Calculated properties

Within r2SCAN ΔSCF on r2SCAN+rVV10 geometries, an N atom (in C11H22HfN3; bonded to 2 C and Hf) of reacted HfCp(NMe2)3 (split into C11H22HfN3 (on N and Si) and H (on N)) on bare β-Si3N4(0001) (coverage 0.67 per nm²) (remark: its lab check passed, but had no case like this; the surface is metastable, as it has a lower form; other products may be lower) is found to have an EB(N 1s) (adsorbate-free surface E_vac = 0, calibrated to one experimental line) of 403.92 eV, a N 1s chemical shift referenced to the substrate's own N 1s line of 1.28 eV, a N 1s CLS in the initial-state approximation, relative to the substrate peak of 1.18 eV and a final-state relaxation term in BE(N 1s) − BE(substrate N 1s) of 0.10 eV.
the reaction Al(N(CH3)2)I* → Al(N(CH3)2)* + I* on Al-terminated D023-ZrAl3(110) was studied in RPBE//rev-vdW-DF2 (remark: this method puts whole depositions too far uphill), where its reaction energy at infinite separation of the adsorbed species equals 0.28 eV.
Within transition-state theory on r2SCAN+rVV10, the reaction Sr-O + H2 → Sr-H + H-O of one molecule with one Sr-O bond in amorphous SrTiO3 (at one 2.59 Å bond picked as typical, with the attacked Sr bonded to 7 O, and the leaving O to 1 Ti and 3 Sr at angles of 89°, 97° and 110° to the bond) (remark: not checked against measurements; a learned potential made the glass; other bonds change too; may be several orders of magnitude too high; the search is unsure in glasses with a metal; reducing the cations instead may be far more favourable; the attacked bond doesn't fully break; no tunnelling or back reaction) is found to have a log10 of the rate constant in s⁻¹ from the pre-reaction complex at 25 °C of -0.5 and a decadic logarithm of the rate in s⁻¹, normalised per bond, with the dissolved molecules in equilibrium with 1 bar of gas at 25 °C of -16.5.
Within rev-vdW-DF2, isolated In adatom on an unsupported GaSe monolayer (remark: a carrier spreads over the cell; such values missed their lab check) is found to have a transition level ε(0/+) measured from the VBM of 1.51 eV, a transition level ε(0/+) measured down from the CBM of 0.35 eV, a (+1/0) transition level referenced to vacuum of -4.51 eV, a transition level ε(−/0) measured from the VBM of 2.03 eV, a transition level ε(−/0) measured down from the CBM of -0.17 eV and a (0/-1) transition level referenced to vacuum of -3.98 eV.
Within r2SCAN-D4/SMD//B3LYP-D4, H₃PO₄(aq) cleavage of the Si-O linkage in Si(OH)₃-OAl(OH)₃⁻, a cluster representing Al silicate (microsolvated by 3 extra waters, 1 mol/L etchant, associative route, not the most favorable path found) (remark: this method missed its lab check; the metal has fewer neighbors than in many solids, so may react far more easily than its film; the metal may hold too few waters; forms with a further bridge, which can be much lower, were left out) is found to have a Gibbs energy of activation at 25 °C taken as the largest increase from the reactants or any preceding minimum of 78.6 kJ mol⁻¹.
Within rev-vdW-DF2//r2SCAN+rVV10, the etch step (*Si)SiH3 + *Ge-H → *Si-*Ge + SiH4(g) (SiH4 leaving, with a neighbour's H; once the site has reacted with 2 H2) on (2×1) Si₀.₅Ge₀.₅(100) with one hydrogen atom chemisorbed on each atom of the surface dimers (on the Si atom starting with three Si–H bonds (1.48, 1.49, 1.49 Å) and one Si–Si bond (2.35 Å), rupture of the 2.35 Å bond, 1.22 nm² per cell) (remark: r2SCAN+rVV10 missed its lab check on desorption; may include the relief of strain in an etched pit; one random arrangement of the alloy) is found to have a reaction energy for infinitely separated products of 1.66 eV.
Within rev-vdW-DF2, N₂H₄* → 2 NH₂* on C₂H₅-precovered Ru(10-15) (5.9 C₂H₅/nm²) (surface cell area 1.35 nm²) (remark: not checked against measurements; the layer has a lower arrangement that the search missed; the search may have missed a lower arrangement of the layer) is found to have a reaction energy at infinite separation of the adsorbed species of -2.23 eV.
Within HSE06, Os at the In position (Os_In) in bixbyite In₂O₃ in Ia-3, No. 206 (charge +1, spin 1, on the In site with 6 O at a mean 2.18 Å, about Ci symmetry, nucleus: O with 1 Os at 1.99 Å and 3 In at 2.22 to 2.29 Å, 1.99 Å from the atom with the most spin, mean of 2 alike) is found to have a Np↑ − Np↓ in the atom's PAW sphere of 0.052 electrons.
Within r2SCAN+rVV10, a free-standing (110)-cut membrane of rutile-structured SnO₂ (P42/mnm) comprising 4 cationic layers (2×1 surface cell, 43 Å², top and bottom faces each with 1 substitutions of 2 Cl for one O) (remark: not checked against measurements) is found to have a surface stress component parallel to the 6.40 Å lattice vector (positive = tensile) of -0.05 N/m, a surface stress in the in-plane direction orthogonal to the 6.40 Å edge of the surface cell (positive values tensile) of -0.67 N/m and an absolute value of the shear surface stress τxy with x parallel to the 6.40 Å lattice vector of 0.00 N/m.
a shorted MIM capacitor with a wurtzite Zn₀.₆₇Mg₀.₃₃O(0001) dielectric and Rh(111) electrodes (monodomain ferroelectric 8 cation layers thick, fcc Rh strained to be commensurate with it, less abundant cation ordered into zigzag chains, sharp interfaces) was studied in r2SCAN+rVV10 (remark: not checked against measurements), where its out-of-plane strain at the film center relative to bulk with the same in-plane lattice parameters equals 0.1 % and its mean out-of-plane polar shift between the cation and anion sublattices in the bulk equals 0.61 Å.
Within rev-vdW-DF2, CH₂C(C)C(C)CH₂(ads) → 2 CH₂CC(ads) on RuAl(110) with Al/Ru termination is found to have a C–C distance at the transition state (breaking bond) of 2.41 Å, a transition-state imaginary-mode wavenumber with immobile slab atoms, sign dropped of 221 cm⁻¹, a net Bader charge of the adsorbate at the transition state of -1.69 e and a ΔE_ZPE‡ for the forward reaction of -0.08 eV.
An O atom (bonded to 3 In and 1 Zn; 2.71 Å from the defect) at an O vacancy holding one H (charge -1; as H on metal; the missing O was bonded to 4 In; nearest metals In at 1.7 Å, In at 1.9 Å, In at 2.6 Å, In at 2.6 Å and In at 4.0 Å) in non-crystalline In–Ga–Zn oxide with [In]:[Ga]:[Zn] = 10:1:1 was studied in r2SCAN (remark: such values missed their lab check; a learned potential made the glass; it may ionize in a larger cell; metals trap two of the electrons, and in HSE06 such forms are almost never as stable as charge +1), where its nuclear quadrupole coupling constant C_Q of ¹⁷O equals 4.64 MHz and its EFG asymmetry parameter η equals 0.40.